First-principles data

Crystal  Symmetry  Functional  E$_f$ [eV atom⁻¹]
SrMnP$_2$O$_7$  P2$_1$/c  r2SCAN+U  -2.80
Ti5AlSb2  I4/mcm  DFT (r2SCAN)  -0.57
Mn$_2$Te$_3$O$_8$  C2/c  r2SCAN+U  -1.51
CdCr2Se3S  Imm2  DFT (r2SCAN)  -0.88
TiPd$_2$Al$_3$  P4/mmm  DFT (r2SCAN)  -0.75
Nb$_3$H$_2$  C2/m  DFT (r2SCAN)  -0.23
L10 TiHg  P4/mmm  DFT (LDA)  -0.17
MnCoB$_3$  Cmcm  DFT (r2SCAN)  -0.13
ScVMo  Imma  DFT (r2SCAN)  0.06
A15 Mo$_3$Os  -  DFT (r2SCAN)  0.01
Ta$_5$Ge$_3$  I4/mcm  DFT (r2SCAN)  -0.42
cristobalite-type BAsO$_4$  I$\bar{4}$  DFT (r2SCAN)  -1.80